formula & symmetry & system & method & remark & result \\
\hline
elementary step SiH$_3$N(CH$_3$)$_2$(ads) → SiH$_2$N(CH$_3$)$_2$(ads) + H(ads) on NiSi(111) terminated by both Ni and Si, at a 1-dimethylamino-2-propoxide precoverage of 1.9 nm⁻² & - & 1.54 nm² cell, dmap: 1-dimethylamino-2-propoxide & harmonic transition-state theory on r2SCAN+rVV10//rev-vdW-DF2 & the same calculation in rev-vdW-DF2 missed its lab check on clean surfaces' barriers; an adsorbed state may be short-lived; the layer has a lower arrangement that the search missed; may be too fast, as any rise to the separated fragments isn't counted & log10(k$_f$/s⁻¹) at 200 °C 12.9; log10(k$_f$/s⁻¹) at 300 °C 12.9; log10(k$_f$/s⁻¹) at 400 °C 12.9 \\
4H-carborundum & - & complex of P substituting for Si and B substituting for C (PSi–BC), 4H polytype, charge +1, spin 1/2, on the quasi-cubic site of C and the quasi-cubic site of Si, about C1 symmetry, nucleus: P with 3 C at 1.82 Å and 1 B at 1.87 Å, part of the defect, 1.87 Å from the atom with the most spin & HSE06 & the isotropic part lacks core polarization & isotropic hfcc a(³¹P) -43.8 MHz; ³¹P anisotropic hyperfine coupling constant b (A∥ = a + 2b) -1.34 MHz \\
amorphous InGaZnO_x (In/Ga/Zn molar ratio 2/1/3) & - & O atom (bonded to 1 In, 1 Ga and 1 Zn; to 1 In, 1 Ga and 2 Zn without the defect; 2.63 Å from the defect) at an O vacancy holding one H (charge +1; as H on metal; the missing O was bonded to 2 In, 1 Ga and 1 Zn; nearest metals Ga at 1.7 Å, In at 2.2 Å, In at 2.5 Å, Zn at 2.5 Å and Ga at 3.2 Å) & r2SCAN & such values missed their lab check; a learned potential made the glass & electric quadrupole coupling constant C_Q of the O-17 nucleus 5.14 MHz; electric-field-gradient (EFG) asymmetry η 0.41 \\
amorphous ternary oxide containing indium and zinc in a mole ratio of 1 to 2 & - & O atom (bonded to 2 In and 2 Zn; 3.89 Å from the defect) at interstitial H (charge -1; as a hydroxyl; nearest metals In at 2.5 Å, In at 2.6 Å, In at 2.8 Å, In at 2.9 Å and In at 3.3 Å) & r2SCAN & such values missed their lab check; a learned potential made the glass; metals trap two of the electrons, and in HSE06 such forms are almost never as stable as charge +1; includes a lasting rearrangement of the glass; the sign means little, as η is near 1 & electric quadrupole coupling constant C_Q of the O-17 nucleus 1.14 MHz; electric-field-gradient (EFG) asymmetry η 0.95 \\
individual Bi adatom at the Ru(0001) B-step with triangular microfacets & - & - & transition-state theory on RPBE with PBEsol's prefactor & the same calculation in r2SCAN+rVV10 missed its lab check on barriers & step-down hop rate per path at 25 °C 98 s⁻¹; step-down hop rate per path at 100 °C 10000 s⁻¹; step-down hop rate per path at 250 °C 2e+06 s⁻¹; step-down hop rate per path at 400 °C 3.7e+07 s⁻¹ \\
wurtzite AlN alloyed with In and Gd at 4.17% and 4.17% of the cation sites, respectively & - & σ = 0, Al$_{44}$In$_2$Gd$_2$N$_{48}$ SQS (one configuration), lowest path found for P reversal of 48 f.u., no constraint on the path & r2SCAN & not checked against measurements & energy barrier to polarisation reversal, ΔE$_b$ 79.2 meV per formula unit \\
amorphous In-Ga oxide (In:Ga = 1:5) & - & O atom (bonded to 3 Ga; 3.62 Å from the defect) at an O vacancy holding one H (charge +1; as H on metal; the missing O was bonded to 1 In and 2 Ga; nearest metals Ga at 1.6 Å, Ga at 2.0 Å, In at 2.5 Å, Ga at 3.3 Å and Ga at 3.6 Å) & r2SCAN & such values missed their lab check; a learned potential made the glass & electric quadrupole coupling constant C_Q of the O-17 nucleus 5.48 MHz; electric-field-gradient (EFG) asymmetry η 0.40 \\
α-cristobalite SiO2(101) with 4.9 single silanols per nm² & - & C atom (in C2H7NSi; bonded to 3 H and N; one of 2 alike) of the adsorbed product of the step O-SiH(NMe2)2* + H → O-SiH(NMe2)* + HNMe2 (earlier: SiH(NMe2)3 binds at O-H and loses NMe2 as HNMe2), coverage 0.61 per nm² & PBEsol ΔSCF on r2SCAN+rVV10 geometries & not checked against measurements; the product may have lower forms & C 1s core-level shift relative to C bonded to 3 H and N in gas-phase SiH(NMe2)3 0.19 eV \\
cubic gallium(III) arsenide & - & complex of an As vacancy and B substituting for Ga (VAs–BGa), net magnetization 0 μB (q = +1), 1 μB (q = 0), metastable geometry for q = 0 & r2SCAN & such barriers missed their lab check, and real ones can be far lower & classical barrier to electron trapping by the defect in charge state +1, from configuration-coordinate curves 0.01 eV; Marcus barrier for electron capture in charge state +1 0.00 eV; Marcus barrier for valence-band hole capture by the 0 charge state 0.65 eV \\
[TiCl(OH)$_3$(H$_2$O)$_2$]⁻ anion in water & - & distorted octahedral, S = 1/2 & ωB97M-V/SMD//B3LYP-D4 with no outer waters & - & highest occupied molecular orbital (HOMO) energy -7.220 eV; LUMO energy (may be a diffuse state) 0.662 eV; implicit-solvent free energy of solvation -309.8 kJ/mol; magnitude of the dipole moment with the center of mass as origin 6.07 D \\
Rh(CH$_2$CHCH)(CO)$_2$(ads) → Rh(CO)$_2$(ads) + CH$_2$CHCH(ads) on Rh(100) & - & - & rev-vdW-DF2 & - & length of the breaking Rh-C bond in the transition state 2.65 Å; absolute value of the transition-state imaginary frequency, frozen slab 85 cm⁻¹; q$_{ads}$(TS), net Bader charge -0.57 e; ZPE correction to E$_a$,fwd -0.02 eV \\
monoclinic (P21/c) HfO2 with Al on 9.38% of the cation sites and P on 9.38% of the cation sites & - & stress-free, one quasi-random Hf26Al3P3O64 cell & HSE06 & not checked against measurements & one third of the trace of the optical dielectric tensor 3.99 \\
orthorhombic IrSi (iridium monosilicide) & Pnma, No. 62 & MnP-type cell with c > a > b, [010] shear loading on (001), otherwise stress-free & r2SCAN & - & volumetric strain at a shear strain of 1.4% 0.0 %; volumetric strain at a shear strain of 3.5% 0.0 %; volumetric strain at a shear strain of 7% 0.1 %; volumetric strain at a shear strain of 10.5% 0.1 %; volumetric strain at a shear strain of 12.2% 0.1 %; volumetric strain at a shear strain of 13% 0.0 % \\
non-crystalline Ga$_2$O$_3$ & - & O atom (of a hydroxyl; neighbours Ga at 1.87 Å (which has 4 O), Ga at 2.22 Å (5 O); H at 0.969 Å; 0.97 Å from the defect) at interstitial H (charge +1; as a hydroxyl; nearest metals Ga at 2.4 Å, Ga at 2.7 Å, Ga at 3.1 Å, Ga at 3.3 Å and Ga at 3.3 Å) & r2SCAN with a full core hole & such values missed their lab check; a learned potential made the glass & E$_{onset}$(with defect) − E$_{onset}$(without defect) for the same atom's O K-edge absorption 1.03 eV; E$_{centroid}$(with defect) − E$_{centroid}$(without defect) for the same atom's O K-edge absorption 0.74 eV \\
cubic Co (cobalt metal) & Fm$\bar{3}$m, No. 225 & complex of two titanium atoms replacing two cobalt atoms, 108-site supercell, 3.44 Å apart on lattice sites 3.51 Å apart, 4 shared host neighbours, parallel moments & PBEsol on rescaled r2SCAN geometries & the same calculation in r2SCAN missed its lab check on indium's pairs in Cu and Ag & binding energy of the complex (positive if association is favoured) 0.052 eV \\
TiN(111), with a full layer of O in the places of the next N, and H on one O in three & - & band of the antisymmetric Ti-O stretch of O bonded to Si and three Ti (2 modes per cell) at the reacting site after the step O-H* + SiMe3(NMe2) → O-SiMe3* + HNMe2, 0.9 nm² cell & PBEsol & such values missed their lab check in r2SCAN+rVV10; an idealized termination; the product may have lower forms; less sure, as it couples to atoms that were held & intensity-weighted band centre (harmonic) 378 cm⁻¹ \\
monolayer In$_2$S$_2$Se in the α-In$_2$Se$_3$ structure with atomic sequence S–In–Se–In–S from bottom to top & - & relaxation started from the polar configuration with the tetrahedral metal site below the octahedral one & r2SCAN+rVV10 & not checked against measurements; another form is lower than the polar one & vacuum-aligned VBM (top-side vacuum, at fractional distance 0.25 from Γ to M) -6.977 eV; conduction band edge at Γ with respect to the vacuum level above the slab -5.812 eV \\
diamond-cubic Ge & Fd-3m & vacancy of Ge next to interstitial O, net spin 0 μB at charge 0 and 1 μB at charge -1 & r2SCAN & depends on the cell's size; such barriers missed their lab check, and real ones can be far lower & Marcus barrier for electron capture in charge state 0 0.20 eV; Marcus barrier for valence-band hole capture by the -1 charge state 0.03 eV \\
gas-phase ion-pair formation e⁻ + Sb(SMe)3 → Sb(SMe)2⁺ + SMe⁻ + e⁻ & - & - & B2GP-PLYP-D3(BJ)//ωB97X-D3(BJ) & not checked against measurements & 0 K thermochemical threshold energy 7.46 eV \\
Al$_{0.25}$Ga$_{0.75}$N(0001)–Al$_2$O$_3$ interface structure & - & O atom (bonded to 1 Ga at 1.85 Å and 2 Al at 1.85 to 1.89 Å; 2.9 Å from the defect's centre; 0.9 Å into the amorphous Al2O3 from the interface at the Ga face (0001) of Al0.25Ga0.75N) at an N vacancy with added F (charge +2; 1.4 Å into the Al0.25Ga0.75N from the interface at the Ga face (0001) of Al0.25Ga0.75N) in a stack & HSE06 ΔSCF & atoms' shifts narrowly missed their lab check; one small model of the interface; the glass has partly ordered & core-level shift (CLS) of O 1s from its mean binding energy inside the pristine (defect-free) amorphous Al$_2$O$_3$ 1.35 eV \\
sinoite (disilicon dinitride oxide) & - & Sb substituting for Si (SbSi), spin state with total moment 0 μB for defect charge +1 and 1 μB for defect charge 0 & HISS & - & mass-weighted displacement ΔQ between charge states +1 and 0 4.26 amu^½ Å; largest atomic displacement between the +1 and 0 charge states 0.55 Å \\
a free-standing (011) film of 5 cation layers cut from polar orthorhombic (Pmn21) HfO2 & - & indexed on a 3.4 × 5.1 × 3.8 Å cell, at -1.5% biaxial strain, bare, faces named by its polarization as cut & one-shot HSE06 on r2SCAN+rVV10 orbitals and geometries & not checked against measurements & excess energy of the equally strained parent bulk over the zero-strain bulk monoclinic polymorph (P21/c) 157.4 meV per cation \\
MoCl$_5$* dissociation to MoCl$_4$* + Cl* on the (112) face of Si-terminated tetragonal MoSi$_2$ carrying 3.2 N(CH$_3$)$_2$ per nm² & - & slab cell with a surface area of 1.24 nm² & harmonic transition-state theory on r2SCAN+rVV10//rev-vdW-DF2 & the same calculation in rev-vdW-DF2 missed its lab check on clean surfaces' barriers; may be too fast, as any rise to the separated fragments isn't counted & log10(k$_f$/s⁻¹) at 200 °C 6.5; log10(k$_f$/s⁻¹) at 300 °C 7.6; log10(k$_f$/s⁻¹) at 400 °C 8.4; log10 of the reactive sticking probability at 300 °C, assuming no blocking by the layer 0.0 \\
hexagonal ZnO (zinc(II) oxide) & P6$_3$mc, No. 186 & B4 structure, compression ∥ [10$\bar{1}$0], uniaxial stress state & r2SCAN & - & Zn-O bond length (most elongated or least shortened bond) under a compressive strain of 0% 1.973 Å; Zn-O bond length (most elongated or least shortened bond) under a compressive strain of 0.8% 1.972 Å; Zn-O bond length (most elongated or least shortened bond) under a compressive strain of 2% 1.970 Å; Zn-O bond length (most elongated or least shortened bond) under a compressive strain of 4% 1.968 Å; Zn-O bond length (most elongated or least shortened bond) under a compressive strain of 6% 1.968 Å; Zn-O bond length (most elongated or least shortened bond) under a compressive strain of 8% 1.969 Å \\
F⁻-mediated scission of the Si-Si σ bond of SiH$_2$-SiH$_2$ in the cyclic cluster SiH$_2$(SiH$_2$)$_5$ in water (model of amorphous silicon) & - & explicit solvation by 3 further H2O, 1 mol dm⁻³ etchant, by an associative mechanism & ωB97M-V/SMD//B3LYP-D4 & this method missed its lab check & Δ‡G at 25 °C (greatest increase from the reactants or any preceding local minimum) 92.4 kJ/mol; decadic logarithm of the Eyring–Polanyi rate per bond in s⁻¹ at 25 °C with etchant at 1 mol dm⁻³ -3.4; Eyring log(k$_2$/M⁻¹ s⁻¹) per bond at 25 °C and infinite dilution -3.4 \\
corundum (aluminium oxide) & - & complex of a Cu interstitial and C substituting for O (Cu$_{i}$–C$_{O}$), minimum-energy configuration at every charge state & r2SCAN & not checked against measurements & lowest principal elastic dipole moment at charge -1 and E$_F$ = E$_v$ (positive sign: defect expands the lattice) 27.0 eV; second-largest principal value of the elastic dipole tensor P$_{ij}$ at q = -1 with the Fermi level at the valence band edge (positive sign for expansion) 28.8 eV; most positive principal value of the elastic dipole tensor for charge state -1, Fermi level pinned at the VBM (positive for an expansive defect) 32.5 eV \\
Si3H8 adsorbed on Si-terminated MnP-type RhSi(011) (axes b < a < c) precovered with 7.6 Cl per nm² & - & 1.58 nm² cell & optB88-vdW//rev-vdW-DF2 & the same calculation in rev-vdW-DF2 missed its lab check on clean surfaces; an adsorbed state may be short-lived; it may split as it lands; it binds differently on the clean surface & change in adsorption energy relative to the clean surface (positive = weaker binding) 0.36 eV \\
abstraction reaction H + Al(N(CH$_3$)$_2$)3 → Al(CH$_3$NCH$_2$)(N(CH$_3$)$_2$)2 + H$_2$ (gas phase) & - & - & ωB97X-D3(BJ) & - & bond length r(C–H) (reactant 1, reacting bond) 1.11 Å; first-reactant Mayer bond order for the C–H bond that undergoes reaction 0.95; Hirshfeld partial charge on the Al atom of the first reactant 0.58 e; Hirshfeld partial charge on C at the reaction center of the first reactant -0.07 e \\
amorphous InGaZnO_x (In/Ga/Zn molar ratio 10/1/1) & - & O atom (bonded to 4 In; 3.36 Å from the defect) at an O vacancy holding two H (charge +2; as one H on metal and a hydroxyl; the missing O was bonded to 2 Ga and 1 Zn; nearest metals Ga at 1.8 Å, Zn at 1.9 Å, Ga at 2.8 Å, Ga at 3.2 Å and In at 3.5 Å) & r2SCAN & not checked against measurements; a learned potential made the glass; without the cell's charged background, about 0.2 eV higher per unit of positive charge; with the core hole its sign may differ & initial-state O 1s core-level shift (CLS) from the mean O binding energy in the defect-free film -0.36 eV; initial-state chemical shift of the O 1s XPS binding energy from the same atom's defect-free value -0.12 eV \\
SiH$_2$Cl$_2$ adsorbed on a silicon-terminated Mo$_3$Si(110) slab precovered with 7.4 bromine atoms per nm² & - & slab cell with a surface area of 1.35 nm² & RPBE//rev-vdW-DF2 & the same calculation in rev-vdW-DF2 missed its lab check on clean surfaces & adsorption energy (negative values indicate binding) 0.27 eV \\
bare (10$\bar{1}$0) surface of GaN & - & ordered monolayer of the amine C8H19N (R-NH2 → RNH2*, R = octyl), coverage 2.43 molecules nm⁻², 2 per surface cell & optB88-vdW on rev-vdW-DF2 geometries & not checked against measurements; protons moved, so the layer isn't quite the equation's product & per-molecule reaction energy ΔE$_r$ (from the uncoated surface and gaseous reactant, ΔE$_r$ < 0 favorable) -2.73 eV \\
cubic scandium(III) oxide & - & Co interstitial (Co$_{i}$) & HSE06 & - & shortest Co–O bond length, q = +3 1.94 Å; shortest Co–O bond length, q = +2 2.08 Å; shortest Co–O bond length, q = +1 2.14 Å; shortest Co–O bond length, q = -1 1.87 Å; shortest Co–O bond length, q = -2 1.86 Å \\